DFT results

Bi<sub>3</sub>Ag<sub>3</sub>GeS<sub>8</sub> (R-3m) | r²SCAN | maximum phonon wavenumber: 289 cm-1 | highest LO phonon frequency at Γ: 282 cm-1
BaSn (Cmcm) | r²SCAN | pressure coefficient of the highest-frequency mode: 6.2 cm-1/GPa | Grüneisen constant of the highest-frequency vibration: 1.30 | minimum mode Grüneisen parameter for frequencies at or above 50 cm-1: 0.7 | bulk modulus (K): 30 GPa
Sr3BiAlO6 (P21/c) | r²SCAN | rms vibrational amplitude of Sr in the a direction at 298 K: 0.079 Å | rms vibrational amplitude of Sr in the b direction at 298 K: 0.075 Å | u<sub>rms</sub> of Sr along c at 298 K: 0.079 Å | rms vibrational amplitude of Bi in the a direction at 298 K: 0.080 Å | rms vibrational amplitude of Bi in the b direction at 298 K: 0.082 Å | u<sub>rms</sub> of Bi along c at 298 K: 0.081 Å
PrKS<sub>2</sub> (R-3m), free holes | r2SCAN with spin–orbit coupling | peak τ-scaled power factor σS²/τ at room temperature under the constraint abs(S) ≥ 100 μV K⁻¹: 6.5 ×10¹⁰ W/(m K² s)